Calculated properties

Calculations on Ca2GaGe (Amm2) (start: PBEsol) with G0W0@PBEsol yield an excited-electron lifetime at 2 eV from one-shot GW on top of PBEsol of 4.7 fs, an electron inelastic mean free path at 2 eV (G0W0 on top of PBEsol) of 2.0 nm, a hole lifetime at 2 eV (G0W0 on PBEsol) of 2.6 fs, a hole IMFP at 2 eV from PBEsol-based G0W0 of 1.3 nm and an electron inelastic mean free path at 5 eV (G0W0 on top of PBEsol) of 0.5 nm.
Calculations on Sc6Co2In (Immm) with G0W0@PBEsol yield an excited-electron lifetime at 2 eV from one-shot GW on top of PBEsol of 3.3 fs, an electron inelastic mean free path at 2 eV (G0W0 on top of PBEsol) of 0.4 nm, an electron inelastic mean free path at 5 eV (G0W0 on top of PBEsol) of 0.2 nm, a hole lifetime at 2 eV (G0W0 on PBEsol) of 2.9 fs and a hole IMFP at 2 eV from PBEsol-based G0W0 of 0.3 nm.
With G0W0@PBEsol, we obtain for W3Mo (Fm-3m) (start: PBEsol) an excited-electron lifetime at 2 eV from one-shot GW on top of PBEsol of 13.0 fs, an electron inelastic mean free path at 2 eV (G0W0 on top of PBEsol) of 6.8 nm, a hole lifetime at 2 eV (G0W0 on PBEsol) of 15.2 fs, a hole IMFP at 2 eV from PBEsol-based G0W0 of 7.9 nm and an electron inelastic mean free path at 5 eV (G0W0 on top of PBEsol) of 1.8 nm.
With G0W0@PBEsol, we obtain for Cr23C6-type Co23B6 an excited-electron lifetime at 2 eV from one-shot GW on top of PBEsol of 2.9 fs, an electron inelastic mean free path at 2 eV (G0W0 on top of PBEsol) of 0.9 nm, an electron inelastic mean free path at 5 eV (G0W0 on top of PBEsol) of 0.6 nm, a hole lifetime at 2 eV (G0W0 on PBEsol) of 2.1 fs, a hole IMFP at 2 eV from PBEsol-based G0W0 of 0.2 nm and a PBEsol-based G₀W₀ electron inelastic mean free path ratio (majority over minority spin) at 2 eV of 5.6.
Calculations on FePd2 (I41/amd) with G0W0@PBEsol yield an excited-electron lifetime at 2 eV from one-shot GW on top of PBEsol of 2.2 fs, an electron inelastic mean free path at 2 eV (G0W0 on top of PBEsol) of 1.9 nm, an electron inelastic mean free path at 5 eV (G0W0 on top of PBEsol) of 1.5 nm, a hole lifetime at 2 eV (G0W0 on PBEsol) of 3.3 fs, a hole IMFP at 2 eV from PBEsol-based G0W0 of 0.7 nm and a PBEsol-based G₀W₀ electron inelastic mean free path ratio (majority over minority spin) at 2 eV of 11.7.
Calculations on MnNi6As (P4/mmm) with G0W0@PBEsol yield an excited-electron lifetime at 2 eV from one-shot GW on top of PBEsol of 4.1 fs, an electron inelastic mean free path at 2 eV (G0W0 on top of PBEsol) of 1.8 nm, an electron inelastic mean free path at 5 eV (G0W0 on top of PBEsol) of 1.0 nm, a hole lifetime at 2 eV (G0W0 on PBEsol) of 1.9 fs, a hole IMFP at 2 eV from PBEsol-based G0W0 of 0.2 nm and a PBEsol-based G₀W₀ electron inelastic mean free path ratio (majority over minority spin) at 2 eV of 5.0.
Calculations on Fe2Pt (I4/mmm) with G0W0@PBEsol yield an excited-electron lifetime at 2 eV from one-shot GW on top of PBEsol of 2.0 fs, an electron inelastic mean free path at 2 eV (G0W0 on top of PBEsol) of 0.8 nm, an electron inelastic mean free path at 5 eV (G0W0 on top of PBEsol) of 1.3 nm, a hole lifetime at 2 eV (G0W0 on PBEsol) of 2.9 fs, a hole IMFP at 2 eV from PBEsol-based G0W0 of 0.6 nm and a PBEsol-based G₀W₀ electron inelastic mean free path ratio (majority over minority spin) at 2 eV of 23.7.
Calculations on orthorhombic MnFeP with G0W0@PBEsol yield an excited-electron lifetime at 2 eV from one-shot GW on top of PBEsol of 3.1 fs, an electron inelastic mean free path at 2 eV (G0W0 on top of PBEsol) of 0.7 nm, an electron inelastic mean free path at 5 eV (G0W0 on top of PBEsol) of 0.7 nm, a hole lifetime at 2 eV (G0W0 on PBEsol) of 2.6 fs, a hole IMFP at 2 eV from PBEsol-based G0W0 of 0.3 nm and a PBEsol-based G₀W₀ electron inelastic mean free path ratio (majority over minority spin) at 2 eV of 5.1.
With G0W0@PBEsol, we obtain for V3C (Cmcm) (start: PBEsol) an excited-electron lifetime at 2 eV from one-shot GW on top of PBEsol of 6.8 fs, an electron inelastic mean free path at 2 eV (G0W0 on top of PBEsol) of 1.3 nm, a hole lifetime at 2 eV (G0W0 on PBEsol) of 4.3 fs, a hole IMFP at 2 eV from PBEsol-based G0W0 of 0.7 nm and an electron inelastic mean free path at 5 eV (G0W0 on top of PBEsol) of 0.3 nm.
Calculations on In3Se2 (R-3m) (start: PBEsol) with G0W0@PBEsol yield an excited-electron lifetime at 2 eV from one-shot GW on top of PBEsol of 12.1 fs, an electron inelastic mean free path at 2 eV (G0W0 on top of PBEsol) of 8.7 nm, a hole lifetime at 2 eV (G0W0 on PBEsol) of 8.6 fs, a hole IMFP at 2 eV from PBEsol-based G0W0 of 4.1 nm and an electron inelastic mean free path at 5 eV (G0W0 on top of PBEsol) of 1.6 nm.
With G0W0@PBEsol, we obtain for MgCu4In (F-43m) (start: PBEsol) an excited-electron lifetime at 2 eV from one-shot GW on top of PBEsol of 18.5 fs, an electron inelastic mean free path at 2 eV (G0W0 on top of PBEsol) of 13.7 nm, a hole lifetime at 2 eV (G0W0 on PBEsol) of 12.2 fs, a hole IMFP at 2 eV from PBEsol-based G0W0 of 1.5 nm and an electron inelastic mean free path at 5 eV (G0W0 on top of PBEsol) of 3.51 nm.
Calculations on Y3HfN4 (Cmmm) (start: PBEsol) with G0W0@PBEsol yield an excited-electron lifetime at 2 eV from one-shot GW on top of PBEsol of 7.4 fs, an electron inelastic mean free path at 2 eV (G0W0 on top of PBEsol) of 5.6 nm, a hole lifetime at 2 eV (G0W0 on PBEsol) of 26.8 fs, a hole IMFP at 2 eV from PBEsol-based G0W0 of 11.0 nm and an electron inelastic mean free path at 5 eV (G0W0 on top of PBEsol) of 1.4 nm.